DFT results

- α-cristobalite SiO2(101) with a single-silanol density of 4.9 nm⁻², band of the skeletal bend at C bonded to Mo and O (mixed with the skeletal bend at Mo bonded to five C and O; antisymmetric Mo-C stretch of C bonded to Mo and O; the 4th highest in wavenumber of 4 such; 5 modes per cell) at the reacting site after the step Mo(CO)6 → Mo(CO)5* + CO, cell area 1.6 nm²: r2SCAN+rVV10 (remark: such values missed their lab check in r2SCAN+rVV10; the product may have lower forms; less sure, as it couples to atoms that were held) harmonic vibrational frequency (intensity-weighted average) 369 cm-1, harmonic vibrational frequency upon H-to-D isotopic substitution 371 cm-1